formula; space group; case; method; result
Y2Sc2AlInN6; P2/m, No. 10; -1.5% biaxial strain in the (001) plane; DFT (r2SCAN); "maximum first-shell N–neighbour separation r_max 2.389 Å; out-of-plane strain ε_⊥ for the (001) orientation 0.709 %"
AlB5N6; Cm; -2.4% biaxial strain in the (100) plane; DFT (LDA); "maximum first-shell N–neighbour separation r_max 1.802 Å; out-of-plane strain ε_⊥ for the (100) orientation 0.981 %"
NbVN2; Pmm2, No. 25; +1.5% biaxial strain in the (001) plane; DFT (PBEsol); "maximum first-shell N–neighbour separation r_max 2.185 Å; out-of-plane strain ε_⊥ for the (001) orientation -0.812 %"
VNCl; Cmmm, No. 65; at 2 GPa; DFT (PBE); "maximum first-shell N–neighbour separation r_max 1.965 Å; relative volume variation -1.661 %"
Hf3ZrN4; Cmmm; -0.75% biaxial strain in the (001) plane; DFT (PBEsol); "maximum first-shell N–neighbour separation r_max 2.280 Å; out-of-plane strain ε_⊥ for the (001) orientation 0.554 %"
AlBN2; Pmma; at 3 GPa; rev-vdW-DF2; "maximum first-shell N–neighbour separation r_max 1.533 Å; relative volume variation -7.936 %"
Hf3ZrN2; Amm2, No. 38; -1.5% biaxial strain in the (100) plane; DFT (PBE); "maximum first-shell N–neighbour separation r_max 2.277 Å; out-of-plane strain ε_⊥ for the (100) orientation 0.834 %"
Al3Ta3N8; Pm, No. 6; -1.5% biaxial strain in the (001) plane; DFT (PBEsol); "maximum first-shell N–neighbour separation r_max 2.166 Å; out-of-plane strain ε_⊥ for the (001) orientation 1.461 %"
TiNbMo2N4; Cm, No. 8; at 4.5 GPa; DFT (PBEsol); "maximum first-shell N–neighbour separation r_max 2.261 Å; relative volume variation -1.367 %"
V4Co4N; Imm2; -2% uniaxial strain along [010]; DFT (PBEsol); "maximum first-shell N–neighbour separation r_max 1.935 Å; mean transverse normal strain 0.881 %"
SnMgGe2N4; Cm, No. 8; +2.4% biaxial strain in the (001) plane; DFT (PBEsol); "maximum first-shell N–neighbour separation r_max 2.067 Å; out-of-plane strain ε_⊥ for the (001) orientation -1.337 %"
LaY3N4; Cmmm; +2% biaxial strain in the (001) plane; DFT (PBEsol); "maximum first-shell N–neighbour separation r_max 2.569 Å; out-of-plane strain ε_⊥ for the (001) orientation -1.094 %"
YSc2InN4; P2/m; +0.75% biaxial strain in the (001) plane; DFT (PBEsol); "maximum first-shell N–neighbour separation r_max 2.403 Å; out-of-plane strain ε_⊥ for the (001) orientation -0.374 %"
YSc2In2N5; Immm; +1.6% biaxial strain in the (001) plane; DFT (PBE); "maximum first-shell N–neighbour separation r_max 2.414 Å; out-of-plane strain ε_⊥ for the (001) orientation -0.812 %"
YScIn2N4; Pmmm, No. 47; +1% uniaxial strain along [001]; DFT (PBEsol); "maximum first-shell N–neighbour separation r_max 2.402 Å; mean transverse normal strain -0.211 %"
beta-NaFeO2-type MgSiN2; -; -1.2% uniaxial strain along [010]; DFT (PBEsol); "maximum first-shell N–neighbour separation r_max 1.761 Å; mean transverse normal strain 0.402 %"